First-principles data

According to r²SCAN on HSE06 geometries, the complex formed by a missing Al atom and a Ga-for-Al substitution in aluminum nitride (charge -2, spin 1/2, about Cs symmetry, nucleus: N with 4 Al at 1.89 to 1.90 Å, 2.89 Å from the atom with the most spin, mean of 2 alike) has an e²Qq/h (¹⁴N) of -0.07 MHz and a spin density integrated over the atom's Voronoi cell of 0.037 electrons.